First-principles data

| Formula | Symmetry | Method | Density of states within about 0.2 eV of the Fermi level [states/eV per atom] |
|---|---|---|---|
| Hf3Si2 | P4/mbm | vdW-DF-cx | 0.714 |